Calculated properties

| compound | case | functional | remark | out-of-plane IR intensity per cell [km/mol] |
|---|---|---|---|---|
| α-cristobalite SiO2(101) slab bearing 4.9 single silanols (≡Si-OH) per square nanometer of surface | band of the bend of OH bonded to Hf and Si (one mode per cell) at the reacting site after the step Al-O-H* + HfCl4 → Al-O-HfCl3* + HCl (earlier: AlMe3 monomer binds at O-H and loses Me as CH4, then H2O replaces the grafted group's Me with OH, releasing CH4 (twice)), 1.6 nm² cell | rev-vdW-DF2 | not checked against measurements; the product may have lower forms | 17 |